Calculations on Hg₄BeSe₅ (space group I4̄) with r2SCAN+rVV10 yield a shear modulus μ of 18 GPa and an elastic modulus of 48 GPa.

Calculations on Hf₂Co₃Ni₄ (space group Fmmm) with r2SCAN meta-GGA (remark: the magnetic order is undecided) yield a magnetization M of 0.00 μ_B/atom.

With r2SCAN+rVV10, we obtain for K6HgS4 (space group P63mc) a calculated smallest direct gap of 2.01 eV.

With r2SCAN meta-GGA, we obtain for the (116) surface of Ca₂Rh₃P₃ (space group Immm) a surface formation energy of 1.10 J m-2.

With r2SCAN meta-GGA, we obtain for Rh₅Ga₆ (space group Immm) an average formation energy E_f for a vacancy set of 0.70 eV.

With r2SCAN meta-GGA, we obtain for the (010) surface of Y₁₅Ag₁₆BiSe₃₂ (space group P1) a surface formation energy of 0.50 J m-2.

With r2SCAN meta-GGA, we obtain for NaBaGe (space group Cmcm) a mean atomic volume of 35.4 A^3/atom.

Calculations on Sc₃Ir₅Si₂ (space group P4/mbm) with r2SCAN meta-GGA yield a magnetization M of 0.00 μ_B/atom.

Calculations on a neutral N vacancy in Ca2PtN2 (space group Immm) (N-rich) with r2SCAN+rVV10 yield a formation enthalpy of 1.65 eV.

With r2SCAN meta-GGA, we obtain for LaGd3Mo6O24 (space group P1) a calculated density of 5.43 g/cm3, a signed distance to the hull of all other phases (positive above) of 2 meV atom⁻¹ and a cohesive energy of 6.18 eV per atom.

With r2SCAN meta-GGA, we obtain for the (170) surface of CaIrSn₂ (space group Cmcm) a work function φ of 3.46 eV.

With r2SCAN+rVV10, we obtain for AgFeMo₂O₈ (space group C2/c) a calculated density of 4.72 g/cm3, a signed distance to the hull of all other phases (positive above) of 35 meV atom⁻¹ and a cohesive energy of 5.36 eV per atom.

Calculations on the (110) surface of CoNiGa₂ (space group P4/mmm) with r2SCAN meta-GGA yield a work function φ of 4.84 eV.

Calculations on rock-salt TiC (space group Fm3̄m) with RPA on RPBE's orbitals, for r2SCAN's lowest face yield a RPA surface energy of 2.05 J m-2.

Calculations on the (102̄) surface of TiS₃ (space group P2₁/m) with r2SCAN+rVV10 yield a surface formation energy of 0.36 J m-2.

With r2SCAN meta-GGA, we obtain for ordered LiBr₀.₅Cl₀.₅ (space group P3m1) a formation energy per atom of -1.90 eV per atom.